First-principles data

Calculations on GaInBi$_2$O$_6$ [P2$_1$/c, no. 14] with r²SCAN yield a principal component of the electric field gradient at the bismuth site of -11.9 ×10²¹ V/m², a η of the EFG at Bi of 0.66, a modulus of the bismuth nuclear quadrupole coupling e²Qq/h of 121 MHz, a highest Bi NQR frequency of 19.5 MHz, a principal component of the electric field gradient at the indium site of -3.23 ×10²¹ V/m² and a η of the EFG at In of 0.71. With r²SCAN, we obtain for CuPt$_4$Mg$_2$Si$_3$ [P$\bar{4}$m2, no. 115] a principal component of the electric field gradient at the magnesium site of 2.36 ×10²¹ V/m², a η of the EFG at Mg of 0.13, a modulus of the magnesium nuclear quadrupole coupling e²Qq/h of 11.4 MHz, a highest Mg NQR frequency of 3.40 MHz, a principal component of the electric field gradient at the copper site of -2.64 ×10²¹ V/m² and a η of the EFG at Cu of 0.00. With r²SCAN, we obtain for Al$_3$GaSc$_2$ [Pmm2, no. 25] a principal component of the electric field gradient at the gallium site of 6.22 ×10²¹ V/m², a η of the EFG at Ga of 0.02, a modulus of the gallium nuclear quadrupole coupling e²Qq/h of 25.7 MHz and a highest Ga NQR frequency of 12.9 MHz. With r²SCAN, we obtain for Zr$_4$MnS$_8$ [F$\bar{4}$3m, no. 216] a principal component of the electric field gradient at the manganese site of 0.02 ×10²¹ V/m², a principal component of the electric field gradient at the zirconium site of 2.00 ×10²¹ V/m², a η of the EFG at Zr of 0.03, a modulus of the zirconium nuclear quadrupole coupling e²Qq/h of 8.52 MHz and a highest Zr NQR frequency of 2.56 MHz. Calculations on Al$_3$Fe$_7$H$_2$ [Cmmm, no. 65] with r²SCAN yield a principal component of the electric field gradient at the hydrogen site of 0.11 ×10²¹ V/m², a η of the EFG at H of 0.95, a modulus of the hydrogen nuclear quadrupole coupling e²Qq/h of 0.0075 MHz and a highest H NQR frequency of 0.0074 MHz. Calculations on SnGa$_2$Ba$_3$Ge [Imm2, no. 44] with r²SCAN yield a principal component of the electric field gradient at the tin site of -9.32 ×10²¹ V/m², a η of the EFG at Sn of 0.77, a principal component of the electric field gradient at the germanium site of 7.16 ×10²¹ V/m², a η of the EFG at Ge of 0.93, a modulus of the germanium nuclear quadrupole coupling e²Qq/h of 33.9 MHz and a highest Ge NQR frequency of 5.23 MHz. With r²SCAN, we obtain for Ag2ZnF8 [P4/mcc] a principal component of the electric field gradient at the fluorine site of 20.8 ×10²¹ V/m² and a η of the EFG at F of 0.23. With r2SCAN+rVV10, we obtain for AlInBa$_2$Te$_5$ [Cmc2$_1$, no. 36] a principal component of the electric field gradient at the indium site of 3.39 ×10²¹ V/m², a η of the EFG at In of 0.57, a modulus of the indium nuclear quadrupole coupling e²Qq/h of 63.4 MHz, a highest In NQR frequency of 10.3 MHz, a principal component of the electric field gradient at the aluminum site of 0.72 ×10²¹ V/m² and a η of the EFG at Al of 0.97. With r2SCAN+U+rVV10, we obtain for C3H8CoN2O6 [P212121] a principal component of the electric field gradient at the cobalt site of 10.6 ×10²¹ V/m², a η of the EFG at Co of 0.21, a modulus of the cobalt nuclear quadrupole coupling e²Qq/h of 108 MHz and a highest Co NQR frequency of 22.9 MHz. With r2SCAN+rVV10, we obtain for CdGeBi2 [I-42d] a principal component of the electric field gradient at the cadmium site of 3.13 ×10²¹ V/m², a η of the EFG at Cd of 0.00, a principal component of the electric field gradient at the germanium site of 0.95 ×10²¹ V/m², a η of the EFG at Ge of 0.00, a modulus of the germanium nuclear quadrupole coupling e²Qq/h of 4.49 MHz and a highest Ge NQR frequency of 0.748 MHz. With r²SCAN, we obtain for CdZnGe2P4 [I-4] a principal component of the electric field gradient at the phosphorus site of -7.32 ×10²¹ V/m² and a η of the EFG at P of 0.81. With r²SCAN, we obtain for Au$_4$Cs$_5$I [P4/mmm, no. 123] a principal component of the electric field gradient at the iodine site of 6.26 ×10²¹ V/m², a η of the EFG at I of 0.00, a modulus of the iodine nuclear quadrupole coupling e²Qq/h of 104 MHz and a highest I NQR frequency of 31.3 MHz. Calculations on Hf2V3W [R-3m] with r²SCAN yield a principal component of the electric field gradient at the hafnium site of 9.87 ×10²¹ V/m², a η of the EFG at Hf of 0.04, a modulus of the hafnium nuclear quadrupole coupling e²Qq/h of 804 MHz, a highest Hf NQR frequency of 172 MHz, a principal component of the electric field gradient at the vanadium site of 1.34 ×10²¹ V/m² and a η of the EFG at V of 0.29. With r²SCAN, we obtain for InZn$_4$Ag$_3$Sr$_2$ [P$\bar{4}$m2, no. 115] a principal component of the electric field gradient at the strontium site of 1.79 ×10²¹ V/m², a η of the EFG at Sr of 0.30, a modulus of the strontium nuclear quadrupole coupling e²Qq/h of 13.2 MHz, a highest Sr NQR frequency of 2.18 MHz, a principal component of the electric field gradient at the indium site of -6.11 ×10²¹ V/m² and a η of the EFG at In of 0.00. Calculations on Pd$_2$RhFe$_2$ [C2/m, no. 12] with r²SCAN yield a principal component of the electric field gradient at the iron site of -2.38 ×10²¹ V/m², a η of the EFG at Fe of 0.66, a principal component of the electric field gradient at the rhodium site of -3.59 ×10²¹ V/m², a η of the EFG at Rh of 0.46, a principal component of the electric field gradient at the palladium site of -1.73 ×10²¹ V/m² and a η of the EFG at Pd of 0.51. With r2SCAN+U, we obtain for Sr2CoO2Cl2 [I4/mmm] a principal component of the electric field gradient at the strontium site of 1.09 ×10²¹ V/m², a η of the EFG at Sr of 0.00, a modulus of the strontium nuclear quadrupole coupling e²Qq/h of 8.01 MHz, a highest Sr NQR frequency of 1.33 MHz, a principal component of the electric field gradient at the cobalt site of -8.47 ×10²¹ V/m² and a η of the EFG at Co of 0.00. Calculations on Sc3NiIn [P63/mmc] with r²SCAN yield a principal component of the electric field gradient at the scandium site of -4.60 ×10²¹ V/m², a η of the EFG at Sc of 0.33, a modulus of the scandium nuclear quadrupole coupling e²Qq/h of 24.5 MHz, a highest Sc NQR frequency of 5.19 MHz, a principal component of the electric field gradient at the nickel site of -4.68 ×10²¹ V/m² and a η of the EFG at Ni of 0.00. With r²SCAN, we obtain for Rh2TaGa [I4/mmm] a principal component of the electric field gradient at the gallium site of 2.15 ×10²¹ V/m², a η of the EFG at Ga of 0.00, a modulus of the gallium nuclear quadrupole coupling e²Qq/h of 8.89 MHz and a highest Ga NQR frequency of 4.45 MHz. With r2SCAN+rVV10, we obtain for NpBr$_2$Cl$_3$ [Imm2, no. 44] a principal component of the electric field gradient at the bromine site of 14.8 ×10²¹ V/m², a η of the EFG at Br of 0.45, a modulus of the bromine nuclear quadrupole coupling e²Qq/h of 111 MHz and a highest Br NQR frequency of 57.1 MHz. With r2SCAN+rVV10, we obtain for Y$_2$Te$_2$S [Ibam, no. 72] a principal component of the electric field gradient at the yttrium site of -5.27 ×10²¹ V/m², a η of the EFG at Y of 0.31, a principal component of the electric field gradient at the tellurium site of 6.52 ×10²¹ V/m², a η of the EFG at Te of 0.97, a principal component of the electric field gradient at the sulfur site of -3.43 ×10²¹ V/m² and a η of the EFG at S of 0.45. Calculations on Al$_7$Ni$_5$La [Imm2, no. 44] with r²SCAN yield a principal component of the electric field gradient at the lanthanum site of 5.94 ×10²¹ V/m², a η of the EFG at La of 0.24, a modulus of the lanthanum nuclear quadrupole coupling e²Qq/h of 29.6 MHz and a highest La NQR frequency of 6.30 MHz. With r²SCAN, we obtain for CoSmSb$_2$ [P4/nmm, no. 129] a principal component of the electric field gradient at the cobalt site of -2.15 ×10²¹ V/m², a η of the EFG at Co of 0.95, a modulus of the cobalt nuclear quadrupole coupling e²Qq/h of 21.8 MHz and a highest Co NQR frequency of 4.22 MHz. With r2SCAN+rVV10, we obtain for RaPb2S3 [Immm] a principal component of the electric field gradient at the radium site of -18.2 ×10²¹ V/m², a η of the EFG at Ra of 0.95, a principal component of the electric field gradient at the lead site of 9.55 ×10²¹ V/m² and a η of the EFG at Pb of 0.06. With r²SCAN, we obtain for Zn$_2$AgLa$_2$ [P4/mbm, no. 127] a principal component of the electric field gradient at the lanthanum site of -12.9 ×10²¹ V/m², a η of the EFG at La of 0.77, a modulus of the lanthanum nuclear quadrupole coupling e²Qq/h of 64.3 MHz, a highest La NQR frequency of 12.9 MHz, a principal component of the electric field gradient at the silver site of 7.87 ×10²¹ V/m² and a η of the EFG at Ag of 0.00. Calculations on CdBF$_4$Br [C2/m, no. 12] with r2SCAN+rVV10 yield a principal component of the electric field gradient at the bromine site of -25.0 ×10²¹ V/m², a η of the EFG at Br of 0.75, a modulus of the bromine nuclear quadrupole coupling e²Qq/h of 186 MHz and a highest Br NQR frequency of 102 MHz. Calculations on YSc2P3 [P-3m1] with r²SCAN yield a principal component of the electric field gradient at the yttrium site of 0.01 ×10²¹ V/m² and a principal component of the electric field gradient at the scandium site of 0.03 ×10²¹ V/m². With r2SCAN+rVV10, we obtain for RbI$_2$ [I4/mmm, no. 139] a principal component of the electric field gradient at the rubidium site of 1.64 ×10²¹ V/m², a η of the EFG at Rb of 0.00, a modulus of the rubidium nuclear quadrupole coupling e²Qq/h of 5.29 MHz and a highest Rb NQR frequency of 2.65 MHz. Calculations on Ir$_4$VNb$_3$ [P2/m, no. 10] with r²SCAN yield a principal component of the electric field gradient at the vanadium site of -2.24 ×10²¹ V/m², a η of the EFG at V of 0.36, a modulus of the vanadium nuclear quadrupole coupling e²Qq/h of 2.81 MHz and a highest V NQR frequency of 0.595 MHz. With r2SCAN+rVV10, we obtain for C2H10N2Nd2O16S4 [P-1] a principal component of the electric field gradient at the nitrogen site of 2.23 ×10²¹ V/m², a η of the EFG at N of 0.27, a modulus of the nitrogen nuclear quadrupole coupling e²Qq/h of 1.10 MHz, a highest N NQR frequency of 0.901 MHz, a principal component of the electric field gradient at the carbon site of 3.79 ×10²¹ V/m² and a η of the EFG at C of 0.34. Calculations on Ga$_2$AgLa$_5$ [I4/mcm, no. 140] with r²SCAN yield a principal component of the electric field gradient at the silver site of -4.05 ×10²¹ V/m², a η of the EFG at Ag of 0.00, a principal component of the electric field gradient at the gallium site of 1.49 ×10²¹ V/m², a η of the EFG at Ga of 0.29, a modulus of the gallium nuclear quadrupole coupling e²Qq/h of 6.14 MHz and a highest Ga NQR frequency of 3.11 MHz. Calculations on Np$_2$FrO$_6$ [P$\bar{1}$, no. 2] with r2SCAN+U yield a principal component of the electric field gradient at the francium site of -0.74 ×10²¹ V/m² and a η of the EFG at Fr of 0.27. Calculations on tetragonal Ruddlesden–Popper Mn$_2$Ca$_3$O$_7$ with r2SCAN+U yield a principal component of the electric field gradient at the manganese site of -1.36 ×10²¹ V/m², a η of the EFG at Mn of 0.01, a modulus of the manganese nuclear quadrupole coupling e²Qq/h of 10.9 MHz and a highest Mn NQR frequency of 3.26 MHz.